an S vacancy with 2 F atoms added near the interface between amorphous Al2O3 and monolayer MoS2 (1.5 Å into the monolayer MoS2 from interface 1) was studied in HSE06+D3(BJ) (remark: one site in one model; includes a wider rearrangement of the stack; an unsure charge correction; its depth differs with its charge; not checked against measurements), where its binding energy (positive if bound) relative to 2 free F atoms (charge -2 before and after) equals 7.92 eV and its binding energy (positive if bound) relative to 2 free F atoms (Fermi level at the CBM of monolayer MoS2) equals 7.92 eV.